Q: What does r2SCAN+rVV10 give for the reaction Ru(tmm)(CO)3 → C7H5O3Ru* + H* (by C-H scission; Ru(tmm)(CO)3 = tricarbonyl(trimethylenemethane)ruthenium) at a full inhibitor layer of imidazole (bound by imidazole → C3H3N2* + ½ H2; 4.4 per nm²), less one molecule per cell, on pristine Ru(0001) (in-plane cell area 1.57 nm²)?
A: The Bader charge of the reacting Ru atom at the transition state is 0.10 e, the Bader charge of the reacting C atom at the transition state is -0.37 e and the Bader charge of the reacting H atom at the transition state is -0.05 e.